gaseous Ga(OH)(Me-amd)2 (name: bis(N,N'-dimethylacetamidinato)(hydroxo)gallium) was studied in ωB97X-D3(BJ), where its Ga-O distance equals 1.817 Å, its shortest Ga-N distance (center to ligand) equals 1.975 Å, its longest Ga-N distance (center to ligand) equals 2.140 Å, its smallest N-Ga-N angle equals 64 degrees, its largest N-Ga-N angle equals 155 degrees and its smallest N-Ga-O angle equals 102 degrees.